First-principles data

1. uncovered (111) face of platinum, surface Pt atom (bonded to 9 Pt, and to S of the adsorbate; 0.1 Å above the adsorbate-free surface's top heavy atom) beside intact adsorbed EtSH, coverage 0.94 per nm²: r2SCAN+rVV10 shortest Pt–Pt bond length 2.81 angstrom, maximum Pt–Pt bond length 2.88 angstrom, interatomic distance of the Pt-S bond (substrate to adsorbate) 2.27 angstrom